Crystal & Space group & System & Method & Result \\
\hline
HfBiZn & P4/mmm & 1 + 1 superlattice & DFT (PBEsol) & DOS near E_F (about ±0.4 eV) 0.605 states/eV per atom \\
C15 Fe₂Zr & Fd3̄m, cubic & - & DFT (PBE) & computed band gap 0.00 eV \\
rhombohedral ordered Zn₀.₅Hg₀.₅HfO₃ & R3̄, rhombohedral & 2/2 SL & DFT (PBEsol) & ΔH_f -2.47 eV/atom \\
trigonal ordered Cd₀.₅Zn₀.₅S₀.₅Se₀.₅ & P3m1, trigonal & - & SCAN & average electron effective mass 0.13 m₀ \\
Zr3Nb3Hg2 & R32 & 1 + 1 superlattice & SevenNet-0 (machine-learned potential) & isotropic shear modulus μ (Hill approximation) 27.20 GPa; VRH Young's modulus 75.22 GPa; frequency of the highest optical mode at Γ in the computed cell 166.3 cm^-1; Poisson's ratio (Hill) 0.383; polycrystalline longitudinal sound velocity 3.845 km/s; S-wave velocity of the polycrystalline material 1.675 km/s \\
rhombohedral W₃Nb & R3̄m, rhombohedral & - & PW91 & computed band gap 0.00 eV \\
hexagonal ordered Ta₀.₅Nb₀.₅N & P6̄m2, hexagonal & - & DFT (PBE) & average volume per atom 10.9 A^3/atom \\
tin(IV) sulfide (SnS₂) & - & nanosheet, two monolayers stacked with a 180° twist, sulfur above sulfur & DFT-LDA & ionisation energy 6.87 eV \\